1. RuSn2 [No. 140], uniaxial [100] strain of -0.8%: PBEsol near-Fermi-level density of states (DOS, window half-width ≈ 0.2 eV) 0.639 states/eV per atom, strain-induced change in total energy 0.702 meV/atom, applied uniaxial stress (σ > 0 for tension) -1.478 GPa
2. Ti3Ni2Al [No. 123]: r²SCAN+rVV10 near-Fermi-level density of states (DOS, window half-width ≈ 0.2 eV) 1.020 states/eV per atom
3. SbTeSe3 [P21/m], at 6 GPa: WC near-Fermi-level density of states (DOS, window half-width ≈ 0.2 eV) 0.171 states/eV per atom
4. TaNbCo4Mo2 [No. 115]: r2SCAN near-Fermi-level density of states (DOS, window half-width ≈ 0.2 eV) 1.292 states/eV per atom
5. Rh3Pt2Ni [C2/m]: PBEsol near-Fermi-level density of states (DOS, window half-width ≈ 0.2 eV) 1.691 states/eV per atom, spin polarization near the Fermi level -3.45 %, G_Hill 127.3 GPa, Young's modulus (Voigt–Reuss–Hill average) 330.9 GPa, largest local spin magnetic moment μ_spin 0.511 μB, Voigt-Reuss-Hill Poisson ratio ν_VRH 0.300
6. Co4Ni3Cu [P2/m]: vdW-DF2 near-Fermi-level density of states (DOS, window half-width ≈ 0.2 eV) 1.024 states/eV per atom, spin polarization near the Fermi level -70.90 %, largest local spin magnetic moment μ_spin 1.681 μB
7. VTiNbS6 [No. 8]: rev-vdW-DF2 near-Fermi-level density of states (DOS, window half-width ≈ 0.2 eV) 0.558 states/eV per atom, spin polarization near the Fermi level 0.37 %, largest local spin magnetic moment μ_spin 0.923 μB
8. Al3Mo2Cu [No. 123], +2% biaxial strain parallel to (001), zero out-of-plane strain: r²SCAN+D3(BJ)-ATM near-Fermi-level density of states (DOS, window half-width ≈ 0.2 eV) 0.518 states/eV per atom, strain-induced change in total energy 11.85 meV/atom, average in-plane stress (tensile positive) 6.121 GPa
9. HfTi2Ta2N5 [No. 166]: PBEsol (remark: doubtful) near-Fermi-level density of states (DOS, window half-width ≈ 0.2 eV) 0.364 states/eV per atom
10. Rb2N2F [No. 12], at the lattice parameters of K2N2F: r2SCAN near-Fermi-level density of states (DOS, window half-width ≈ 0.2 eV) 0.403 states/eV per atom
11. Hf3Te4 [No. 12], at 4.5 gigapascals: PBEsol near-Fermi-level density of states (DOS, window half-width ≈ 0.2 eV) 0.444 states/eV per atom
12. InNi4Ga3 [No. 166]: WC near-Fermi-level density of states (DOS, window half-width ≈ 0.2 eV) 0.449 states/eV per atom
13. CuCo2Sn2 [No. 51]: TASK near-Fermi-level density of states (DOS, window half-width ≈ 0.2 eV) 0.588 states/eV per atom, spin polarization near the Fermi level -41.66 %, largest local spin magnetic moment μ_spin 1.033 μB
14. HfPdNi2Si4 [No. 6], uniaxial [001] strain of +2.4%: mBEEF near-Fermi-level density of states (DOS, window half-width ≈ 0.2 eV) 0.413 states/eV per atom
15. Sc4SnSbTe2 [No. 10]: r2SCAN near-Fermi-level density of states (DOS, window half-width ≈ 0.2 eV) 0.323 states/eV per atom
16. Ag4Au5Mn [No. 10]: HSE06 (remark: not the ground state) near-Fermi-level density of states (DOS, window half-width ≈ 0.2 eV) 0.269 states/eV per atom, spin polarization near the Fermi level -9.59 %, largest local spin magnetic moment μ_spin 4.556 μB
17. Sc3TiSn2N2 [No. 156]: r²SCAN+D3(BJ)-ATM near-Fermi-level density of states (DOS, window half-width ≈ 0.2 eV) 0.379 states/eV per atom
18. CaIrPd [No. 74]: r2SCAN near-Fermi-level density of states (DOS, window half-width ≈ 0.2 eV) 0.525 states/eV per atom
19. CuNb2Sb3 [No. 115]: SOGGA near-Fermi-level density of states (DOS, window half-width ≈ 0.2 eV) 0.581 states/eV per atom, G_Hill 86.31 GPa, Young's modulus (Voigt–Reuss–Hill average) 215.1 GPa, elastic modulus C11 215.4 GPa, elastic modulus C12 113.5 GPa, elastic modulus C13 88.82 GPa
20. Nb6Ga2C [No. 139]: r2SCAN near-Fermi-level density of states (DOS, window half-width ≈ 0.2 eV) 0.639 states/eV per atom
21. Co2TiSi2 [No. 139]: HSE06 near-Fermi-level density of states (DOS, window half-width ≈ 0.2 eV) 0.347 states/eV per atom, G_Hill 109.4 GPa, Young's modulus (Voigt–Reuss–Hill average) 278.6 GPa, elastic modulus C11 330.2 GPa, elastic modulus C12 142.2 GPa, elastic modulus C13 131.2 GPa
22. La2Pd6In [No. 164]: SOGGA (remark: doubtful) near-Fermi-level density of states (DOS, window half-width ≈ 0.2 eV) 0.323 states/eV per atom
23. TiFe2Cd [No. 123]: r2SCAN (remark: doubtful) near-Fermi-level density of states (DOS, window half-width ≈ 0.2 eV) 0.895 states/eV per atom, mean magnitude of the group velocity on the Fermi surface 2.849 10⁵ m/s, spin polarization near the Fermi level -46.16 %, G_Hill 50.82 GPa, Young's modulus (Voigt–Reuss–Hill average) 130.8 GPa, elastic modulus C11 140.6 GPa
24. LuCuCoP2 [I-4m2]: r2SCAN near-Fermi-level density of states (DOS, window half-width ≈ 0.2 eV) 0.291 states/eV per atom
25. Sc4Pt2AuNi [R-3m], at 8 GPa: mBEEF near-Fermi-level density of states (DOS, window half-width ≈ 0.2 eV) 0.569 states/eV per atom
26. Hf3IrPdIn3 [No. 174], (11-20) biaxial strain, ε = -2%: r2SCAN near-Fermi-level density of states (DOS, window half-width ≈ 0.2 eV) 0.385 states/eV per atom, average in-plane stress (tensile positive) -4.319 GPa
27. UNi2Sn [No. 225]: LDA near-Fermi-level density of states (DOS, window half-width ≈ 0.2 eV) 1.292 states/eV per atom, mean magnitude of the group velocity on the Fermi surface 1.807 10⁵ m/s, G_Hill 52.63 GPa, Young's modulus (Voigt–Reuss–Hill average) 143.5 GPa, elastic modulus C11 275.3 GPa, elastic modulus C12 125.6 GPa
28. TaWIr3Co3 [No. 38], at 5 gigapascals: HSE06 near-Fermi-level density of states (DOS, window half-width ≈ 0.2 eV) 0.156 states/eV per atom, spin polarization near the Fermi level 23.67 %, largest local spin magnetic moment μ_spin 1.774 μB
29. BaIrO2 [No. 63]: r2SCAN near-Fermi-level density of states (DOS, window half-width ≈ 0.2 eV) 0.406 states/eV per atom
30. CdIn2HfO6 [No. 187]: r2SCAN near-Fermi-level density of states (DOS, window half-width ≈ 0.2 eV) 0.104 states/eV per atom
31. YNi2B2 [No. 70], uniaxial [001] strain of +1%: r²SCAN+SOC near-Fermi-level density of states (DOS, window half-width ≈ 0.2 eV) 0.528 states/eV per atom
32. Pb2H3Br [P-3m1]: vdW-DF-cx+U+SOC near-Fermi-level density of states (DOS, window half-width ≈ 0.2 eV) 0.064 states/eV per atom